Calculated properties

ordered NiGe0.5Si0.5 in Pmc2_1 | DFT (PBEsol) | frequency of the lowest Γ-point optical mode (negative values denote imaginary frequencies) 125.4 1/cm
LuTiN2 in P4/mmm | MACE-MPA-0 (machine-learned potential) | frequency of the lowest Γ-point optical mode (negative values denote imaginary frequencies) 157.8 1/cm
RhCo in P63/mmc | PET-OMat-S (machine-learned potential) | frequency of the lowest Γ-point optical mode (negative values denote imaginary frequencies) 95.84 1/cm
Os2P2NCl in Pc | PET-OMAD-S (machine-learned potential) | frequency of the lowest Γ-point optical mode (negative values denote imaginary frequencies) 124.2 1/cm
Al4P3As in R3m | DFT (PBE) | frequency of the lowest Γ-point optical mode (negative values denote imaginary frequencies) 70.16 1/cm
NbMoReS6 in Cm | PET-MAD-S 1.6+D3(BJ) (machine-learned potential) | frequency of the lowest Γ-point optical mode (negative values denote imaginary frequencies) 109.0 1/cm
PtBi2 in I4/mmm | DFT (PBE) | frequency of the lowest Γ-point optical mode (negative values denote imaginary frequencies) 33.38 1/cm
MnIrB4 in Pmm2 | PET-OMat-S (machine-learned potential) | frequency of the lowest Γ-point optical mode (negative values denote imaginary frequencies) 171.4 1/cm
ordered W0.5Mo0.5Si2 in C2/m | DFT (PBE) | frequency of the lowest Γ-point optical mode (negative values denote imaginary frequencies) 114.2 1/cm
Fe2CoNi in Pmma | MACE-MPA-0 (machine-learned potential) | frequency of the lowest Γ-point optical mode (negative values denote imaginary frequencies) 114.5 1/cm
Mg2HgZn2Te5 in R3m | PET-OMat-S (machine-learned potential) | frequency of the lowest Γ-point optical mode (negative values denote imaginary frequencies) 18.82 1/cm
Ni3In2Bi2 in C2/m | PET-OMat-S (machine-learned potential) | frequency of the lowest Γ-point optical mode (negative values denote imaginary frequencies) 72.82 1/cm